Simulation summary

According to r2SCAN+rVV10, the aluminum bismuth antimonide Al2BiSb [I-42d] has a calculated min. direct gap of 1.09 eV.

At the HSE06 level, La3Bi2ThHO3 [Pmm2] shows a calculated min. direct gap of 0.20 eV, a crystal density of 8.53 g/cm3 and an energy above the convex hull of competing phases of 39 meV per atom.

At the HSE06 level, TlPb2Br5 [I4/mcm] shows a calculated min. direct gap of 3.77 eV.

According to HSEsol, MgSeO4 (magnesium selenate) [Cmcm] has a calculated min. direct gap of 5.62 eV, a crystal density of 3.89 g/cm3 and an energy above the convex hull of competing phases of -75 meV per atom.

At the HSE06 level, PtSiS3 [C2/m] shows a calculated min. direct gap of 2.84 eV.

According to r2SCAN+rVV10, the magnesium mercury zinc telluride Mg2HgZnTe4 [I-4] has a calculated min. direct gap of 1.74 eV.

According to HSE06, Sn3Ge4Si [I-42m] has a calculated min. direct gap of 0.53 eV.

At the HSE06 level, GaAlN2 [Pmc21] shows a calculated min. direct gap of 4.42 eV and a calculated electronic band gap E_g with SOC included of 4.41 eV.

At the HSE06 level, K6CdTl6Pb6 intermetallic [R-3] shows a calculated min. direct gap of 0.73 eV and a calculated electronic band gap E_g with SOC included of 0.45 eV.

According to HSE06, ThTiO4 [I41/a] has a calculated min. direct gap of 5.56 eV.

At the r2SCAN level, ScAlO3 [P63cm] shows a calculated min. direct gap of 5.28 eV.

At the HSE06 level, BaCu2GeTe4 [Ama2] shows a calculated min. direct gap of 0.47 eV.